First-principles data

## Mn/Ta(110) (single adatom)
RPBE results
remark: the same calculation in r2SCAN+rVV10 missed its lab check on metal adatoms
adatom binding energy relative to the free atom (negative = bound): -3.034 eV

## single Cu adatom on Ru(0001) with 0.25 ML Mn substituted into the top layer
PBEsol results
remark: the same calculation in r2SCAN+rVV10 missed its lab check on metal adatoms; the added element's arrangement is assumed
adatom binding energy relative to the free atom (negative = bound): -3.634 eV

## single Cu adatom on Mo(110) with 0.25 ML Bi substituted into the top layer
r2SCAN+rVV10 results
remark: this method missed its lab check on metal adatoms; the added element's arrangement is assumed
adatom binding energy relative to the free atom (negative = bound): -3.235 eV

## a single Ru adatom on two layers of pseudomorphic Ni on Cu(111)
PBEsol results
remark: the same calculation in r2SCAN+rVV10 missed its lab check on metal adatoms; the added element's arrangement is assumed
adatom binding energy relative to the free atom (negative = bound): -5.492 eV

## W monomer on a pseudomorphic Pt monolayer supported on W(110)
RPBE results
remark: the same calculation in r2SCAN+rVV10 missed its lab check on metal adatoms; the added element's arrangement is assumed
adatom binding energy relative to the free atom (negative = bound): -4.489 eV

## single Ru adatom on Co(0001) with 0.25 ML Mg substituted into the top layer
RPBE results
remark: the same calculation in r2SCAN+rVV10 missed its lab check on metal adatoms; the added element's arrangement is assumed
adatom binding energy relative to the free atom (negative = bound): -4.791 eV